one-shot HSE06 on r²SCAN+rVV10 orbitals and geometries run on a free-standing (011) film of 8 cation layers cut from monoclinic (P21/c) ZrO2, with 1 HCl taken up on each face per 38 Å² cell (remark: not checked against measurements; sensitive to the arrangement of H; the k-mesh can miss a band edge) finished: mean IE of the two faces = 8.75 eV, Eea averaged over the two sides = 3.29 eV, calculated energy band gap (counting any surface states) = 5.46 eV
one-shot HSE06 on r²SCAN+rVV10 orbitals and geometries run on unsupported 5-cation-layer (111) slab cleaved from ferroelectric o-Hf₀.₅Zr₀.₅O₂ (Pca21), Ps along c, interleaved Hf and Zr atomic layers, double-sided H₂O adsorption, 3 per side per 45 Å² cell (remark: not checked against measurements; sensitive to the arrangement of H; the k-mesh can miss a band edge) finished: ionisation energy EI on the P+ side = 5.96 eV, IE of the P⁻ face = 7.75 eV, P+ surface electron affinity = 1.06 eV, electron affinity χ of the negatively poled surface = 2.86 eV, calculated energy band gap (counting any surface states) = 4.89 eV
one-shot HSE06 on r²SCAN+rVV10 orbitals and geometries run on unsupported 4-cation-layer (100) slab cleaved from ferroelectric o-HfO₂ (Pca21), polar axis along c, clean surfaces (remark: not checked against measurements; the k-mesh can miss a band edge) finished: mean IE of the two faces = 8.43 eV, Eea averaged over the two sides = 2.83 eV, calculated energy band gap (counting any surface states) = 5.60 eV